formula & system & theory & remark & ground-state QTAIM charge of Pt [e] & Q$_{Bader}$ of Pt (final state, incl. core-hole charge) [e] \\
\hline
clean Pt(111) & surface Pt atom (bonded to 9 Pt, and to Ga of the adsorbate; level with the adsorbate-free surface's top heavy atom; one of 3 alike) beside the adsorbed product of the step GaMe3 → GaMe2* + Me*, coverage 0.94 per nm² & r2SCAN on r2SCAN+rVV10 geometries & the program warned about the relaxation's electronic state; the product may have lower forms & -0.14 & -0.06 \\